formula & system & functional & remark & result \\
\hline
atomic oxygen occupying a subsurface interstice of the stepped Ru(10-15) facet & 1.0 O atoms/nm², most stable site up to 2.15 Å deep & rev-vdW-DF2 & - & height of O above the clean surface's top atoms -1.27 Å; distance from O to the nearest Ru 1.94 Å; Bader charge of O -0.94 e \\
polar orthorhombic ZrO$_2$ & Au$_\text{Zr}$ center & DFT (r2SCAN) & the spin is unsure & local moment on the Au atom (charge -2, in its PAW sphere) 0.52 μB \\
gas-phase SiH$_4$ activation by W(CO)$_5$ through oxidative addition to yield WH(SiH$_3$)(CO)$_5$ & - & ωB97X-D3(BJ) & the bond is only partly broken in the product & reaction entropy at 298 K and 1 bar -124.7 J/(mol K); zero-point contribution to the reaction enthalpy 6.9 kJ/mol \\
reaction Al(CH3)3* → Al(CH3)2* + CH3* on Al/Ni-terminated NiAl(110) precovered with 1.2 iPr-amd per nm² & 1.64 nm² cell, iPr-amd: N,N'-diisopropylacetamidinate & harmonic transition-state theory on optB88-vdW//rev-vdW-DF2 & the same calculation in rev-vdW-DF2 missed its lab check on clean surfaces' barriers; the saddle has no imaginary mode on a rigid slab; may be too fast, as any rise to the separated fragments isn't counted & log10 of the forward rate constant in s⁻¹ (200 °C) 9.9; log10 of the forward rate constant in s⁻¹ (300 °C) 10.4; log10 of the forward rate constant in s⁻¹ (400 °C) 10.8; log10 of the reaction probability per collision from the gas (300 °C, if the layer doesn't block it) -3.2 \\